First-principles data

According to ωB97M-V/SMD//B3LYP-D4, the aqueous-phase hydrolysis of the Ga-O linkage by H$_{3}$O⁺ in the GaF$_{2}$(H$_{2}$O)-OGa(OH)$_{2}$(H$_{2}$O) cluster representing Ga$_{2}$O$_{3}$ (1 M etchant, +3 explicit H2O, hydrolytic cleavage) (remark: this method missed its lab check; the metal has fewer neighbors than in many solids, so may react far more easily than its film; the metal may hold too few waters; ωB97M-V's barriers on metals are below measured ones; forms with a further bridge, which can be much lower, were left out) has a gas-phase electronic contribution to the activation free energy at 25 °C of 68.8 kJ mol⁻¹, a continuum solvation contribution to the Gibbs energy of activation at 25 °C of -27.5 kJ mol⁻¹, a ZPE contribution to ΔG‡ at 25 °C of 1.9 kJ mol⁻¹, a thermal enthalpy part of the Gibbs energy barrier at 25 °C of -4.7 kJ mol⁻¹ and an entropic contribution (−TΔS‡) to the Gibbs free energy of activation at 25 °C of 9.7 kJ mol⁻¹.
At the ωB97M-V/SMD//B3LYP-D4 level, the aqueous oxidation of the Si-Ge bond of Si(OH)3-GeH3 (a cluster model of SiGe) by H2O2 with F⁻ (3 further explicit waters, etchant at 1 mol/L, its parts already together, multistep oxidation) (remark: this method missed its lab check; ωB97M-V's barriers for Ge and SiGe are far above those from measured etch rates) shows a gas-phase electronic contribution to the activation free energy at 25 °C of 85.8 kJ mol⁻¹, a continuum solvation contribution to the Gibbs energy of activation at 25 °C of -28.2 kJ mol⁻¹, a ZPE contribution to ΔG‡ at 25 °C of -7.6 kJ mol⁻¹, a thermal enthalpy part of the Gibbs energy barrier at 25 °C of 2.1 kJ mol⁻¹ and an entropic contribution (−TΔS‡) to the Gibbs free energy of activation at 25 °C of -2.8 kJ mol⁻¹.
At the ωB97M-V/SMD//B3LYP-D4 level, HF$_{2}$⁻ cleavage of Si-C in SiF$_{3}$-CH$_{2}$Cl(aq), a cluster model of a low-κ film as made or after plasma (3 additional explicit water molecules, 1 M etchant, associative mechanism) (remark: this method missed its lab check) shows a gas-phase electronic contribution to the activation free energy at 25 °C of 165.5 kJ mol⁻¹, a continuum solvation contribution to the Gibbs energy of activation at 25 °C of -74.7 kJ mol⁻¹, a ZPE contribution to ΔG‡ at 25 °C of -9.1 kJ mol⁻¹, a thermal enthalpy part of the Gibbs energy barrier at 25 °C of -2.1 kJ mol⁻¹ and an entropic contribution (−TΔS‡) to the Gibbs free energy of activation at 25 °C of 6.2 kJ mol⁻¹.
At the ωB97M-V/SMD//B3LYP-D4 level, the aqueous cleavage of the Si-O bond of Si(OH)3-OSi(OH)3 (a cluster model of SiO2) by HF (4 further explicit waters, etchant at 1 mol/L, associative path) (remark: this method missed its lab check) shows a gas-phase electronic contribution to the activation free energy at 25 °C of -27.1 kJ mol⁻¹, a continuum solvation contribution to the Gibbs energy of activation at 25 °C of -0.7 kJ mol⁻¹, a ZPE contribution to ΔG‡ at 25 °C of 19.9 kJ mol⁻¹, a thermal enthalpy part of the Gibbs energy barrier at 25 °C of -7.4 kJ mol⁻¹ and an entropic contribution (−TΔS‡) to the Gibbs free energy of activation at 25 °C of 72.0 kJ mol⁻¹.
At the ωB97M-V/SMD//B3LYP-D4 level, the aqueous cleavage of the Si-N bond of Si(OH)3-NHSi(OH)3 (a cluster model of silicon nitride) by H2F3⁻ (3 further explicit waters, etchant at 1 mol/L, associative path) (remark: this method missed its lab check; ωB97M-V's Si-N barriers are far below those from measured etch rates) shows a gas-phase electronic contribution to the activation free energy at 25 °C of -129.3 kJ mol⁻¹, a continuum solvation contribution to the Gibbs energy of activation at 25 °C of 82.2 kJ mol⁻¹, a ZPE contribution to ΔG‡ at 25 °C of 20.8 kJ mol⁻¹, a thermal enthalpy part of the Gibbs energy barrier at 25 °C of -5.5 kJ mol⁻¹ and an entropic contribution (−TΔS‡) to the Gibbs free energy of activation at 25 °C of 69.1 kJ mol⁻¹.
According to ωB97M-V/SMD//B3LYP-D4, the oxidation of the Ge–Si bond in SiGe (modeled by the cluster Ge(SiH$_{3}$)$_{2}$(OH)-SiH$_{3}$) by H$_{2}$O$_{2}$ combined with HCl in aqueous solution (nonconcerted oxidation, 3 additional explicit H₂O, 1 M preformed etchant complex) (remark: this method missed its lab check; ωB97M-V's barriers for Ge and SiGe are far above those from measured etch rates) has a gas-phase electronic contribution to the activation free energy at 25 °C of 53.6 kJ mol⁻¹, a continuum solvation contribution to the Gibbs energy of activation at 25 °C of -28.3 kJ mol⁻¹, a ZPE contribution to ΔG‡ at 25 °C of 2.8 kJ mol⁻¹, a thermal enthalpy part of the Gibbs energy barrier at 25 °C of 0.3 kJ mol⁻¹ and an entropic contribution (−TΔS‡) to the Gibbs free energy of activation at 25 °C of 53.6 kJ mol⁻¹.
According to ωB97M-V/SMD//B3LYP-D4, the aqueous cleavage of the Si-N bond of Si(NHSiH3)2(NH2)-NH2 (a cluster model of silicon nitride) by H3PO4 (3 further explicit waters, etchant at 1 mol/L, associative path) (remark: this method missed its lab check; rough, as its top isn't a saddle; ωB97M-V's Si-N barriers are far below those from measured etch rates) has a gas-phase electronic contribution to the activation free energy at 25 °C of -63.3 kJ mol⁻¹, a continuum solvation contribution to the Gibbs energy of activation at 25 °C of 70.3 kJ mol⁻¹, a ZPE contribution to ΔG‡ at 25 °C of 2.2 kJ mol⁻¹, a thermal enthalpy part of the Gibbs energy barrier at 25 °C of -2.8 kJ mol⁻¹ and an entropic contribution (−TΔS‡) to the Gibbs free energy of activation at 25 °C of 7.1 kJ mol⁻¹.
At the ωB97M-V/SMD//B3LYP-D4 level, the aqueous oxidation of the Ga-P bond of Ga(OH)2(H2O)-PH2 (a cluster model of GaP) by HO2⁻ (3 further explicit waters, etchant at 1 mol/L, multistep oxidation) (remark: this method missed its lab check; probably too high, as this functional overestimates saddles with a long O-O bond; the metal has fewer neighbors than in many solids, so may react far more easily than its film; the metal may hold too few waters; ωB97M-V's barriers on metals are below measured ones) shows a gas-phase electronic contribution to the activation free energy at 25 °C of 164.8 kJ mol⁻¹, a continuum solvation contribution to the Gibbs energy of activation at 25 °C of -34.3 kJ mol⁻¹, a thermal enthalpy part of the Gibbs energy barrier at 25 °C of 4.3 kJ mol⁻¹ and an entropic contribution (−TΔS‡) to the Gibbs free energy of activation at 25 °C of -10.3 kJ mol⁻¹.
According to ωB97M-V/SMD//B3LYP-D4, the wet-etch reaction in which aqueous HF$_{2}$⁻ breaks the Ge-Ge bond of germanium modeled as a GeH$_{2}$(GeH$_{3}$)-GeH$_{3}$ cluster (microsolvated by 2 additional H2O, c(etchant) = 1 mol/L, direct path without an adduct) (remark: this method missed its lab check; a lower path may exist; ωB97M-V's barriers for Ge and SiGe are far above those from measured etch rates) has a gas-phase electronic contribution to the activation free energy at 25 °C of 56.5 kJ mol⁻¹, a continuum solvation contribution to the Gibbs energy of activation at 25 °C of 47.0 kJ mol⁻¹, a ZPE contribution to ΔG‡ at 25 °C of -2.7 kJ mol⁻¹, a thermal enthalpy part of the Gibbs energy barrier at 25 °C of 5.1 kJ mol⁻¹ and an entropic contribution (−TΔS‡) to the Gibbs free energy of activation at 25 °C of 39.9 kJ mol⁻¹.
According to ωB97M-V/SMD//B3LYP-D4, the aqueous cleavage of the Si-Si bond of SiF3-Si(OH)3 (a cluster model of silicon) by HF (3 further explicit waters, etchant at 1 mol/L, associative path) (remark: this method missed its lab check) has a gas-phase electronic contribution to the activation free energy at 25 °C of 122.6 kJ mol⁻¹, a continuum solvation contribution to the Gibbs energy of activation at 25 °C of -42.9 kJ mol⁻¹, a ZPE contribution to ΔG‡ at 25 °C of -1.6 kJ mol⁻¹, a thermal enthalpy part of the Gibbs energy barrier at 25 °C of -1.2 kJ mol⁻¹ and an entropic contribution (−TΔS‡) to the Gibbs free energy of activation at 25 °C of 1.7 kJ mol⁻¹.
According to ωB97M-V/SMD//B3LYP-D4, Cd–Se bond cleavage in Cd(OH)(H$_{2}$O)$_{2}$-SeH (a cluster model of CdSe) by HCl in aqueous solution (3 additional explicit water molecules, 1 M preassociated etchant, incoming ligand binds to the metal first) (remark: this method missed its lab check; the metal has fewer neighbors than in many solids, so may react far more easily than its film; the metal may hold too few waters; ωB97M-V's barriers on metals are below measured ones) has a gas-phase electronic contribution to the activation free energy at 25 °C of 109.0 kJ mol⁻¹, a continuum solvation contribution to the Gibbs energy of activation at 25 °C of -53.0 kJ mol⁻¹, a ZPE contribution to ΔG‡ at 25 °C of -5.7 kJ mol⁻¹, a thermal enthalpy part of the Gibbs energy barrier at 25 °C of 1.0 kJ mol⁻¹ and an entropic contribution (−TΔS‡) to the Gibbs free energy of activation at 25 °C of -3.5 kJ mol⁻¹.
According to ωB97M-V/SMD//B3LYP-D4, aqueous OH⁻ cleavage of the Sn-O bond in Sn(OH)$_{3}$-OIn(OH)$_{2}$(H$_{2}$O), a cluster model of an oxide of In, Ga, Zn or Sn (e.g. IGZO, ITO) (1 M etchant, +3 explicit H2O, hydrolytic cleavage) (remark: this method missed its lab check; the metal has fewer neighbors than in many solids, so may react far more easily than its film; the metal may hold too few waters; ωB97M-V's barriers on metals are below measured ones; forms with a further bridge, which can be much lower, were left out) has a gas-phase electronic contribution to the activation free energy at 25 °C of 5.8 kJ mol⁻¹, a continuum solvation contribution to the Gibbs energy of activation at 25 °C of 33.3 kJ mol⁻¹, a ZPE contribution to ΔG‡ at 25 °C of 6.2 kJ mol⁻¹, a thermal enthalpy part of the Gibbs energy barrier at 25 °C of -5.0 kJ mol⁻¹ and an entropic contribution (−TΔS‡) to the Gibbs free energy of activation at 25 °C of 10.4 kJ mol⁻¹.